DFT results

compound & system & theory & remark & result \\
\hline
the gas-phase dissociative ionization e⁻ + dmamp → (CH3)2NCH2C(CH3)2 + O⁺ + 2 e⁻ & parent molecule: 1-dimethylamino-2-methyl-2-propoxyl radical & r2SCAN-D4//ωB97X-D3(BJ) & not checked against measurements & 0 K thermochemical threshold energy 17.77 eV \\
gas-phase ligand-exchange reaction SiBr$_{4}$ + Al(CH$_{3}$)$_{2}$Cl → SiBr$_{3}$Cl + Al(CH$_{3}$)$_{2}$Br & - & ωB97X-D3(BJ) & - & molar activation entropy from infinitely separated reactants along the singlet reaction path at 1 bar and 298 K -181.2 J/(mol K); zero-point vibrational energy contribution to the enthalpy of activation from separated reactants along the singlet path 3.5 kJ mol⁻¹ \\
interstitial H in amorphous In-Ga-Zn oxide (In:Ga:Zn = 2:1:2) & - & HSE06 (relaxed in HSE06) & a learned potential made the glass; not checked against measurements; the RPA puts such levels lower in energy; some of its traps are shallow in r2SCAN, and may ionise in a larger cell & standard deviation over samples of the +1/-1 transition level, between each charge's most stable site 0.10 eV \\
gas-phase reaction [Al(SH)3]2 → 2 Al(SH)3 & - & PBE0-D3(BJ) & not checked against measurements & heat of dissociation at 298 K 154.3 kJ mol⁻¹; entropy of reaction at 298 K and 1 bar 182 J/(mol K) \\
amorphous SiO2 between Mo(110) electrodes with 1.8 more O per nm² & Mo atom (bonded to 1 O at 2.31 Å, 10 Mo at 2.56 to 3.30 Å and 1 Si at 2.80 Å; 3.9 Å from the defect's centre; 0.3 Å outside the electrode's outer plane) at Cl on O's site (2.0 Å into the amorphous SiO2 from the electrode's outer plane) in a stack & LAK ΔSCF on r2SCAN geometries & atoms' shifts narrowly missed their lab check; one small model of the interface; the stack has a lower, rebuilt form; includes a wider rearrangement of the stack; atoms move off their sites & Mo 3d5/2 binding energy relative to the Fermi level, calibrated to one measured line 228.14 eV; Mo 3d core-level shift relative to the mean binding energy inside the defect-free electrode 0.02 eV \\
amorphous phase of In-Ga-Zn-O with 3:1:1 cation stoichiometry & O atom (bonded to 4 In at 2.12 to 2.31 Å), defect-free, melt-quenched sample 3 & DFT-r2SCAN & such values missed their lab check; a learned potential made the glass & C_Q(¹⁷O) 5.68 MHz; electric field gradient asymmetry parameter 0.26 \\
wurtzite AlN co-doped with Mg (16.7% of cation sites) and V (8.33% of cation sites) & zero external stress, random alloy modelled by one Al$_{36}$Mg$_{8}$V$_{4}$N$_{48}$ SQS & DFT-PBEsol & - & longitudinal acoustic velocity along c (open circuit) 9.61 km/s \\
step SiH$_{4}$* + F* → SiH$_{3}$* + HF* on the Ru/Si-terminated (110) facet of RuSi in the CsCl structure & - & rev-vdW-DF2 & this method missed its lab check & ΔE‡ from the separately adsorbed reactants 1.25 eV \\